At the DFT-HSE06 level, Mg substituting for Ti in Ti2ZnN (P63/mmc) (1 in 16) (remark: doubtful: it includes the strain energy of another functional's geometry) shows a ΔE_sub of 1.8 eV.